formula & functional & first reactant's Hirshfeld charge on rhodium [e] & r(S-H) for the reacting bond of reactant 2 [Å] & Mayer bond order of the reacting S-H bond in the second reactant & sulfur partial charge in reactant 2 (Hirshfeld scheme) [e] \\
\hline
bimolecular oxidative-addition reaction between RhCl(PF₃)(g) and H₂S(g) producing RhH(SH)Cl(PF₃)(g) & ωB97X-D3(BJ) & 0.35 & 1.34 & 0.99 & -0.13 \\